Simulation summary

mBEEF predicts that the Ta-Be-Nb compound Ta₂BeNb₃ (R-3m) has a density of states within about 0.2 eV of the Fermi energy of 0.884 states/eV per atom.